Simulation summary

## RuNiAl in Cmcm, (001) surface, 3.8 Å film
PBEsol results
net magnetic moment μ: 0.32 Bohr magnetons per atom

## SnZrS₄ in C2/c, isolated sheet, 2L
HSE06+D3 results
conduction band minimum below the vacuum level: 5.55 eV

## AuIrTi₄(1 1 0) slab in P4/mmm, t_film = 8.6 Å
PET-OMAD-S (machine-learned potential) results
E_surf: 1.93 J/m^2

## HfTaAl4 in F-43m, Sc substituting for Hf, 1 in 4
MS0 results
R(589 nm): 56.58 %
optical constant n at 589 nm: 4.159
imaginary part of the refractive index at 589 nm: 3.420
optical constant n at 193 nm: 1.389
imaginary part of the refractive index at 193 nm: 2.738

## B2 AlNi in Pm3̄m, rhenium substitutional on nickel, 1 out of 16
vdW-DF results
remark: doubtful: it includes the strain energy of another functional's geometry
substitution energy E_sub: 1.12 eV

## Sn₃Pb₄S₅Se₂ in Cm, neutral lithium interstitial defect, 42-atom simulation cell, with respect to the elemental phases
r2SCAN+SOC results
remark: doubtful: it includes the strain energy of another functional's geometry
formation energy E_f: -0.63 eV

## Sc4AgZn2Al in R-3m, (10-10) surface, 6.8 Å film
LDA results
electron work function: 3.61 eV

## LaK₂RbI₆ in R3, neutral vacancy on the potassium sublattice (site 2 of 2), 30-atom simulation cell, with respect to the elemental phases
PBEsol results
formation energy E_f: 4.25 eV